1. Ru₃Al₂B₂ (Cmmm): r2SCAN+SOC average DOS within approximately ±0.4 eV of the Fermi level 0.388 states/eV per atom
2. cubic perovskite BaMoO₃ (Pm-3m), lanthanum atom occupying a barium lattice site (La_Ba), 1 in 8: HISS average DOS within approximately ±0.4 eV of the Fermi level 0.312 states/eV per atom
3. rock-salt InAs (Fm-3m), neutral As vacancy, 32-atom cell: r2SCAN+SOC average DOS within approximately ±0.4 eV of the Fermi level 0.416 states/eV per atom
4. Lu₅Sn₃O (Fmmm), nitrogen atom occupying an oxygen lattice site (N_O), 1 in 4: HSE average DOS within approximately ±0.4 eV of the Fermi level 0.433 states/eV per atom
5. Y₈P₃S₄ (C2/m), neutral sulfur vacancy (V_S) (site 3 of 3), 30-atom cell: HSE12s average DOS within approximately ±0.4 eV of the Fermi level 0.365 states/eV per atom
6. BaMgAu (P-6m2), strontium atom occupying a barium lattice site (Sr_Ba), 1 in 8: r2SCAN+SOC average DOS within approximately ±0.4 eV of the Fermi level 0.688 states/eV per atom
7. Nb₃VAs₄Te₄ (C2): GGA-PBEsol average DOS within approximately ±0.4 eV of the Fermi level 0.729 states/eV per atom, degree of spin polarisation around EF 14.44 %, largest local spin magnetic moment μ_spin 0.826 μB, ΔE_mix vs. Immm NbAsTe and Immm VAsTe 9.762 meV/atom
8. Mg₂Ir₅CoB₂ (P4/mbm): optB88-vdW average DOS within approximately ±0.4 eV of the Fermi level 0.573 states/eV per atom, degree of spin polarisation around EF -29.13 %, largest local spin magnetic moment μ_spin 1.744 μB
9. Au6AgIn2Sb (Cm): r²SCAN average DOS within approximately ±0.4 eV of the Fermi level 0.282 states/eV per atom
10. CaIrPtSi₂ (P4/nmm): r2SCAN+D3(BJ)+SOC average DOS within approximately ±0.4 eV of the Fermi level 0.348 states/eV per atom
11. CaIr₂Al₉ (P6/mmm), copper atom occupying an iridium lattice site (Cu_Ir), 25% Cu: LDA average DOS within approximately ±0.4 eV of the Fermi level 0.263 states/eV per atom
12. Hf3TiSe4Te4 (P3m1), neutral Ti-on-Te antisite (site 2 of 4), 36-atom cell: rVV10 average DOS within approximately ±0.4 eV of the Fermi level 0.525 states/eV per atom
13. Pt₂SSe₂Te (Pm), antimony atom occupying a tellurium lattice site (Sb_Te) (site 2 of 2), 1 in 4: HSE06+D3(BJ) average DOS within approximately ±0.4 eV of the Fermi level 0.134 states/eV per atom
14. Ta₃Mo₅ (Im-3m): MGGAC average DOS within approximately ±0.4 eV of the Fermi level 0.573 states/eV per atom
15. Rh₁₄SiGe (Fmm2): r²SCAN average DOS within approximately ±0.4 eV of the Fermi level 1.236 states/eV per atom, ΔE_mix vs. Pmm2 Rh₇Ge and Pmm2 Rh₇Si -0.508 meV/atom
16. Ta₃W₃Mo (R3m), neutral molybdenum vacancy (V_Mo), 28-atom cell: optB88-vdW average DOS within approximately ±0.4 eV of the Fermi level 0.741 states/eV per atom